Simulation summary

[HSE06 hybrid DFT] MoTi₅ in P1̄, #2, neutral Ti-site vacancy (VTi) (13-fold site), calculated in a cell of 36 atoms: density of states within about 0.4 eV of the Fermi energy = 0.790 states/eV per atom
[GAM] C15 NbCr2 in Fd-3m, Pb substituting for Nb, 1 in 8: density of states within about 0.4 eV of the Fermi energy = 1.026 states/eV per atom
[DFT (PBEsol)] AsIn₄NP₂ in Pmm2, #25, S substitutional on N (SN), 1 out of 4: density of states within about 0.4 eV of the Fermi energy = 0.116 states/eV per atom
[DFT (PBEsol)] Al₂Lu₅Ru₄Sc in I4/mmm, #139: density of states within about 0.4 eV of the Fermi energy = 0.547 states/eV per atom, mixing energy relative to Sc₃Ru₂Al and Lu₃Ru₂Al in the P4/mmm structure = 12.93 meV atom⁻¹